First-principles data

| Formula | Case | Theory | Remark | ¹⁷O QCC (C_Q) [MHz] | Asymmetry parameter of the nuclear quadrupole interaction |
|---|---|---|---|---|---|
| amorphous InGaZnO4 (a-InGaZnO4) | O atom (bonded to 2 In and 1 Ga at 1.88 to 2.27 Å), non-defective cell, melt-quench realization 6 | r²SCAN | such values missed their lab check; a learned potential made the glass | 5.42 | 0.17 |